Calculated properties

elementary step SiF$_3$N(CH$_3$)$_2$* → SiF$_2$N(CH$_3$)$_2$* + F* on the Si-terminated (210) surface of HfSi (cell with b < c < a)
functional: rev-vdW-DF2
remark: the barrier may be too low, as DFT didn't follow the whole path; DFT didn't follow the whole path
length of the breaking Si-F bond in the transition state: 2.37 Å
magnitude of the TS imaginary frequency with the slab atoms held fixed: 56 cm⁻¹
net Bader charge of the adsorbate at the transition state: -1.00 e
ZPE correction to E$_a$,fwd: -0.03 eV

cleavage of fluorine from surface-bound SiClF$_3$, with SiClF$_2$ and F both staying adsorbed, on Mo$_5$Si$_3$(110) terminated by silicon
functional: rev-vdW-DF2
remark: DFT didn't follow the whole path
length of the breaking Si-F bond in the transition state: 1.72 Å
magnitude of the TS imaginary frequency with the slab atoms held fixed: 55 cm⁻¹
net Bader charge of the adsorbate at the transition state: -0.40 e
ZPE correction to E$_a$,fwd: -0.03 eV